Calculated properties

According to DFT-PBEsol, AcCd2BiO6 (space group No. 146) (R3 atomic arrangement with 50% mixed pairs) has a formation energy from the elements of -1.66 eV per atom.
At the revTPSS level, Nb4CN3 (space group No. 65) (remark: doubtful: it includes the strain energy of another functional's geometry) shows a formation energy from the elements of -1.00 eV per atom.
At the r²SCAN+rVV10 level, NiTa2Cl12 (space group No. 2) (ε_[100] = -1.2%, uniaxial) shows a highest spin magnetic moment among all atomic sites of 1.607 μB, a total energy per atom referenced to zero strain of 0.495 meV per atom and a σ (uniaxial, tension positive) of -0.570 GPa.
At the DFT-r2SCAN level, AlIn3Ga4P6Sb2 (space group No. 6) shows a volume per atom of 24.4 A^3/atom.
According to DFT-r2SCAN, FeCoSi (space group No. 156) has an average DOS within approximately ±0.2 eV of the Fermi level of 0.233 states/eV per atom, a spin polarization ratio near the Fermi energy of 95.42 % and a highest spin magnetic moment among all atomic sites of 2.861 μB.
At the DFT-r2SCAN level, CsCl-type RhIn (under uniaxial strain of +1.5% in the [111] direction, other dimensions fixed) shows a mean nearest-neighbour distance of 2.784 Å, a shortest bond length from Rh to its first coordination sphere of 2.784 Å and a longest center-to-vertex distance in the Rh coordination polyhedron of 2.821 Å.
At the DFT-PBEsol level, MgGa2O4 (space group No. 64) (remark: doubtful) shows a hole effective mass (harmonic mean over directions) of 1.849 mₑ.
At the DFT-HSE06 level, Ir2Pt2Cu3 (space group No. 12) shows a calculated energy band gap of 0.00 eV.
According to MACE-MPA-0 (machine-learned potential), Ti5Mo4Ir (space group No. 123) (remark: without LO-TO splitting) has an ω_max(Γ) of 262 1/cm.
According to DFT-PBEsol, LiAu4 (space group No. 71) has a θD from elastic constants of 177.6 K.
According to rev-vdW-DF2, ordered Bi2S1.5Te1.5 (space group No. 8) (+3% isotropic strain within the (0001) plane) (remark: doubtful: it relaxed to a cell whose proportions differ from the given one's by over 8%) has a conduction-band effective mass of 0.42 mₑ.
According to DFT-PBEsol, Pb4CdS2Se3 (space group No. 160) (at 8 GPa) has a volume per atom of 23.4 A^3/atom.
According to DFT-r2SCAN, MnPtZn2 (space group No. 139) (at 3 GPa) has a volume per atom of 13.8 A^3/atom.
At the DFT-PBEsol level, SrMg2Sb2O8 (space group No. 148) (+1.5% isotropic strain within the (0001) plane) shows a conduction-band effective mass of 0.33 mₑ.
At the r²SCAN+rVV10 level, CaZn7O8 (space group No. 156) shows a hole effective mass (harmonic mean over directions) of 0.709 mₑ.
According to DFT-PBEsol, Cr3Au (space group Cmmm) (remark: not the ground state; doubtful) has an average DOS within approximately ±0.2 eV of the Fermi level of 0.956 states/eV per atom and a Fermi-surface average of vF of 3.275 10⁵ m/s.
At the DFT-PBEsol level, InGaAlAs3 (space group P3m1) shows a bulk modulus of 64 GPa.
According to DFT-HSE06, Fe8Pt6CoPd (space group No. 2) (at 5 GPa) has a magnetic moment of 1.94 μB per atom.
At the SCAN0 level, Ba2SH2 (space group No. 139) (lattice fixed to that of Ra2SH2) shows a calculated minimum direct energy gap of 4.181 eV and a 50th-percentile optical transition energy of 7.781 eV.
At the HISS level, UBi2O6 (space group No. 164) (+3% isotropic strain within the (0001) plane) shows a calculated minimum direct energy gap of 3.755 eV and a hole effective mass (harmonic mean over directions) of 1.572 mₑ.
According to PET-MAD-S 1.6 (machine-learned potential), PtAu4Mg4 (space group I4/mmm) has a c11 of 78.49 GPa, a c12 of 105.2 GPa, a c13 of 89.07 GPa, a c33 of 119.1 GPa and a c44 of 55.33 GPa.
At the DFT-HSE06 level, NbRu4Al3 (space group P4/mmm) shows a bulk modulus of 241 GPa.
At the PET-OMat-S (machine-learned potential) level, InAlBSb3 (space group No. 9) shows a Hill shear modulus of 29.42 GPa, a Young's modulus (Voigt–Reuss–Hill average) of 74.59 GPa, a largest normal-mode wavenumber at the simulation cell's Brillouin-zone center of 522.8 1/cm, a total energy minus that of the Cm configuration in which 71% of pairs are unlike of 1.544 meV per atom, a Poisson's ratio (Voigt–Reuss–Hill average) of 0.268 and a Vickers hardness predicted by an empirical model of 4.443 GPa.
According to Vashishta (force field), SiC (space group No. 156) (under uniaxial strain of +2% in the [1-100] direction, other dimensions fixed) has a total energy per atom referenced to zero strain of 4.975 meV per atom and a σ (uniaxial, tension positive) of 7.563 GPa.